Computed values

| Compound | Symmetry | Case | Method | Remark | Result |
|---|---|---|---|---|---|
| Ca₈P₅Cl | I4̄ | for T = 600 K | r2SCAN | - | lattice thermal conductivity κ_L in the a direction 1.1 W m-1 K-1; κ_L,b 1.1 W m-1 K-1; κ_L along c 1.3 W m-1 K-1 |
| Rb₂SnO₂ | P2₁2₁2₁ | - | r2SCAN | without LO-TO splitting | highest phonon wavenumber at q = 0 (without LO–TO splitting) 620 cm-1 |